First-principles data

ZnB4O7 (Cmcm)
functional: r²SCAN
V<sub>zz</sub>(Zn): 3.79 ×10²¹ V/m²
quadrupole asymmetry parameter for zinc: 0.18
magnitude of C<sub>Q</sub>(Zn): 11.2 MHz
Zn NQR frequency ν<sub>NQR</sub> (highest line): 3.33 MHz

Rb2CeSe3 (C2/m)
functional: r²SCAN+rVV10 shifted to the HSE06 gap
computed excess of the optical onset over the energy gap: 0.13 eV
direct absorption onset at α = 10 μm⁻¹: 2.13 eV
direct optical absorption coefficient α at λ = 589 nm: 5.4 per μm
ideal solar cell efficiency for a 0.5 μm thick absorber with direct absorption only: 20.6 %